Crystal  Case  Functional  Remark  Result
P21/c ZrO2 with 9.38% of the cations replaced by Pb, charge-balanced by O vacancies at 4.69% site concentration  stress-free, one quasi-random Zr29Pb3O61 cell  r2SCAN+rVV10  -  effective coordination number of lead 5.2; average bond distance of Pb to its bonded neighbors 2.397 Å; effective coordination number of zirconium 6.4; average bond distance of Zr to its bonded neighbors 2.133 Å; effective coordination number of oxygen 3.3; average bond distance of O to its bonded neighbors 2.140 Å
antipolar orthorhombic (Pbca) HfO2 doped with 3.12 cat.% Pb, charge-compensated by oxygen vacancies on 1.56% of the O sites  stress-free, one quasi-random Hf31PbO63 cell  r2SCAN+rVV10  -  effective coordination number of lead 6.0; average bond distance of Pb to its bonded neighbors 2.426 Å; effective coordination number of hafnium 6.7; average bond distance of Hf to its bonded neighbors 2.131 Å; effective coordination number of oxygen 3.4; average bond distance of O to its bonded neighbors 2.131 Å
antipolar orthorhombic (Pbca) HfO2 doped with 6.25 cat.% Pb, charge-compensated by oxygen vacancies on 3.12% of the O sites  stress-free, one quasi-random Hf30Pb2O62 cell  r2SCAN+rVV10  -  effective coordination number of lead 5.5; average bond distance of Pb to its bonded neighbors 2.423 Å; effective coordination number of hafnium 6.7; average bond distance of Hf to its bonded neighbors 2.128 Å; effective coordination number of oxygen 3.3; average bond distance of O to its bonded neighbors 2.130 Å
antipolar orthorhombic (Pbca) Hf0.5Zr0.5O2 doped with 9.38 cat.% Pb, charge-compensated by oxygen vacancies on 4.69% of the O sites  stress-free, one quasi-random Zr15Hf14Pb3O61 cell  r2SCAN+rVV10  -  effective coordination number of lead 5.5; average bond distance of Pb to its bonded neighbors 2.425 Å; effective coordination number of hafnium 6.4; average bond distance of Hf to its bonded neighbors 2.116 Å; effective coordination number of zirconium 6.6; average bond distance of Zr to its bonded neighbors 2.145 Å
polar Pca2₁ Hf0.5Zr0.5O2 containing Pb on 6.25% of cation sites together with compensating O-site vacancies on 3.12% of O sites  stress-free, one quasi-random Hf15Zr15Pb2O62 cell  r2SCAN+rVV10  -  effective coordination number of lead 5.6; average bond distance of Pb to its bonded neighbors 2.424 Å; effective coordination number of hafnium 6.6; average bond distance of Hf to its bonded neighbors 2.126 Å; effective coordination number of zirconium 6.5; average bond distance of Zr to its bonded neighbors 2.140 Å
t-phase Hf0.5Zr0.5O2 (P42/nmc) with 3.12% Pb (cation-site basis) and 1.56% compensating O vacancies (O-site basis)  stress-free, one quasi-random Zr16Hf15PbO63 cell  r2SCAN+rVV10  -  effective coordination number of lead 5.7; average bond distance of Pb to its bonded neighbors 2.396 Å; effective coordination number of hafnium 6.4; average bond distance of Hf to its bonded neighbors 2.130 Å; effective coordination number of zirconium 6.5; average bond distance of Zr to its bonded neighbors 2.149 Å
t-phase ZrO2 (P42/nmc) with 3.12% Pb (cation-site basis) and 1.56% compensating O vacancies (O-site basis)  stress-free, one quasi-random Zr31PbO63 cell  r2SCAN+rVV10  -  effective coordination number of lead 5.5; average bond distance of Pb to its bonded neighbors 2.381 Å; effective coordination number of zirconium 6.5; average bond distance of Zr to its bonded neighbors 2.150 Å; effective coordination number of oxygen 3.3; average bond distance of O to its bonded neighbors 2.152 Å
Ruddlesden-Popper phase Sr3Ti2O7 with 2 Pb substituted for Sr in a cell of 2 formula units  lowest arrangement found, stress-free, space group P-1  r2SCAN+rVV10  not checked against measurements  Pb effective coordination number 6.1; maximum deviation of lead from its ideal crystallographic position 0.17 Å; average length of the bonds to titanium 1.951 Å; minimum Ti bond distance d_min 1.858 Å; Ti effective coordination number 5.8; maximum deviation of titanium from its ideal crystallographic position 0.02 Å